{"compound": "Pr₁₁Ni₄In₉", "space_group": "Cmmm", "method": "DFT (r2SCAN)", "volume [Å³/atom]": 26.3}
{"compound": "Y2Cu4AgGa3", "space_group": "P-4m2", "method": "DFT (r2SCAN)", "mean Bader charge (Y) [e]": 1.76, "mean Bader charge (Cu) [e]": -0.53, "mean Bader charge (Ag) [e]": -0.52, "mean Bader charge (Ga) [e]": -0.29}
{"compound": "Ba2Sc2Sb2As", "space_group": "I4/mmm", "method": "r²SCAN+rVV10", "field gradient Vzz (As) [×10²¹ V/m²]": 6.18, "field gradient's asymmetry (As)": 0.00, "quadrupole coupling size (As) [MHz]": 46.5, "highest NQR line (As) [MHz]": 23.2}
{"compound": "RbTl₃Br₄", "space_group": "Cmmm", "method": "r²SCAN+rVV10", "band centre from the valence band top (filled shells, Br 4p) [eV]": -1.89}
{"compound": "Sc4AuSnN2", "space_group": "P-6m2", "method": "DFT (r2SCAN)", "field gradient Vzz (Sn) [×10²¹ V/m²]": -36.4, "field gradient's asymmetry (Sn)": 0.00, "field gradient Vzz (N) [×10²¹ V/m²]": 0.08, "field gradient's asymmetry (N)": 0.00, "quadrupole coupling size (N) [MHz]": 0.041, "highest NQR line (N) [MHz]": 0.030}
{"compound": "Sc₄Sb₃Te", "space_group": "Cmmm", "method": "r²SCAN+rVV10", "nearest neighbours (Sc–Sb) [Å]": 2.89, "nearest neighbours (Sc–Te) [Å]": 2.96}
{"compound": "Ca₃Mg₇Al₂", "space_group": "R-3m", "method": "DFT (r2SCAN)", "electrons per atom (filled shells, Al 3p)": 3.2, "band centre from the Fermi level (filled shells, Al 3p) [eV]": -2.23}
{"compound": "Rb₂TlVI₆", "space_group": "R-3", "method": "r²SCAN+U+rVV10", "field gradient Vzz (V) [×10²¹ V/m²]": 6.96, "field gradient's asymmetry (V)": 0.01, "quadrupole coupling size (V) [MHz]": 8.75, "highest NQR line (V) [MHz]": 1.88, "field gradient Vzz (I) [×10²¹ V/m²]": 33.0, "field gradient's asymmetry (I)": 0.18}
{"compound": "Cr₂Rh₃Ir₃", "space_group": "P-6m2", "method": "DFT (r2SCAN)", "electrons per atom (filled shells, Cr 3d)": 5.0, "band centre from the Fermi level (filled shells, Cr 3d) [eV]": -2.44, "electrons per atom (filled shells, Rh 4d)": 8.2, "band centre from the Fermi level (filled shells, Rh 4d) [eV]": -3.34, "electrons per atom (filled shells, Ir 5d)": 7.8, "band centre from the Fermi level (filled shells, Ir 5d) [eV]": -3.77}
{"compound": "Zr₄TiBi", "space_group": "C2/c", "method": "DFT (r2SCAN)", "field gradient Vzz (Ti) [×10²¹ V/m²]": 3.95, "field gradient's asymmetry (Ti)": 0.26, "quadrupole coupling size (Ti) [MHz]": 23.6, "highest NQR line (Ti) [MHz]": 5.02, "field gradient Vzz (Bi) [×10²¹ V/m²]": -30.3, "field gradient's asymmetry (Bi)": 0.25}
{"compound": "LaAuAl", "space_group": "Pnma", "method": "DFT (r2SCAN)", "plasma frequency [eV]": 3.04, "rms Fermi velocity [×10⁵ m/s]": 3.15, "resistivity times mean free path [×10⁻¹⁶ Ω m²]": 18.6, "lowest plasma frequency [eV]": 2.81, "highest plasma frequency [eV]": 3.22, "resistivity times mean free path along best axis [×10⁻¹⁶ Ω m²]": 17.2}
{"compound": "Mn₃Cr₂Sn(PO₄)₆", "space_group": "P1", "method": "r²SCAN+U", "nearest neighbours (P–O) [Å]": 1.48, "nearest neighbours (Mn–O) [Å]": 1.88, "nearest neighbours (Cr–O) [Å]": 1.97, "nearest neighbours (Sn–O) [Å]": 1.97}
{"compound": "K₃Y₂PuO₆", "space_group": "C2/m", "method": "DFT (r2SCAN)", "formation energy [eV/atom]": -2.91}
{"compound": "C12H20O4", "space_group": "P21", "method": "r²SCAN+rVV10", "elastic constant (C11) [GPa]": 16.9, "elastic constant (C12) [GPa]": 7.0, "elastic constant (C13) [GPa]": 11.0, "elastic constant (C22) [GPa]": 25.5, "elastic constant (C23) [GPa]": 2.2, "elastic constant (C33) [GPa]": 28.5}
{"compound": "ScNiPb", "space_group": "P-62m", "method": "DFT (r2SCAN)", "electrons per atom (filled shells, Pb 6p)": 3.1, "band centre from the Fermi level (filled shells, Pb 6p) [eV]": -3.22}
{"compound": "Y₂NiTiO₆", "space_group": "R3", "method": "hybrid DFT (HSE06)", "sizes of the largest moments within atomic spheres (Ni) [μB]": 1.70}
{"compound": "aluminum phosphide", "space_group": "P4₂/mnm", "method": "DFT (r2SCAN)", "shear modulus [GPa]": 34.9, "Young's modulus [GPa]": 91.6, "Poisson ratio": 0.31, "density [g/cm³]": 2.24, "hydrostatic bulk modulus [GPa]": 81.5, "universal anisotropy index": 0.47, "lab value": "AlP (F-43m): bulk modulus 95 GPa; AlP (cubic, F-43m): density 2.4 g/cm³ (300 K)"}
{"compound": "VRh4Pt4", "space_group": "I4/mmm", "method": "DFT (r2SCAN)", "nearest neighbours (Rh–Rh) [Å]": 2.60, "nearest neighbours (V–Rh) [Å]": 2.65, "nearest neighbours (V–Pt) [Å]": 2.66}
{"compound": "valentinite (antimony trioxide)", "method": "DFT (r2SCAN)", "mean Bader charge (Sb) [e]": 1.94, "mean Bader charge (O) [e]": -1.30}
{"compound": "Ba2Ag4GaSn3", "space_group": "P-4m2", "method": "DFT (r2SCAN)", "reflectance (450 nm) [%]": 38, "reflectance (550 nm) [%]": 51, "reflectance (633 nm) [%]": 60, "reflectance (650 nm) [%]": 61}
{"compound": "V₁₂NiGe₃", "space_group": "Pmmm", "method": "DFT (r2SCAN)", "electrons per atom (filled shells, V 3d)": 4.0, "band centre from the Fermi level (filled shells, V 3d) [eV]": -1.64, "electrons per atom (filled shells, Ni 3d)": 8.7, "band centre from the Fermi level (filled shells, Ni 3d) [eV]": -2.69, "electrons per atom (filled shells, Ge 4s)": 1.3, "band centre from the Fermi level (filled shells, Ge 4s) [eV]": -9.75}
{"compound": "Sr₃Rh₇Zn₂", "space_group": "R-3m", "method": "DFT (r2SCAN)", "formation energy [eV/atom]": -0.35}
{"compound": "Y₃RhZn", "space_group": "Fmmm", "method": "DFT (r2SCAN)", "volume [Å³/atom]": 23.8}
{"compound": "Tl₃Tb₂HoSe₆", "space_group": "C2/m", "method": "r²SCAN+rVV10", "electron density of states mass [m_e]": 3.4, "effective density of conduction states at 300 K [per cm³]": 1.6e+20, "distance to the next conduction band [eV]": 0.07, "hole mass [m_e]": 0.28, "hole density of states mass [m_e]": 0.30, "effective density of valence states at 300 K [per cm³]": 4.2e+18}